At the optB88-vdW//rev-vdW-DF2 level, the reaction CH3OH* → CH3* + OH* on Ru(0001) precovered with 1.3 (EtCp) per nm² (1.59 nm² cell) (remark: the same calculation in rev-vdW-DF2 missed its lab check on clean surfaces' barriers; only an estimate, as no saddle converged) shows an activation barrier relative to the adsorbed reactant of 1.40 eV, a reverse barrier height, Eb,rev, from products at infinite separation on the surface of 2.17 eV and a transition-state energy relative to the gas-phase reactant of 0.71 eV. According to optB88-vdW//rev-vdW-DF2, breakdown of Mo(PF2)2(PF3)2 already adsorbed on molybdenum (110) into Mo(PF2)(PF3)2* and PF2* (remark: the same calculation in rev-vdW-DF2 missed its lab check; an earlier saddle may be higher) has an activation barrier relative to the adsorbed reactant of 0.55 eV.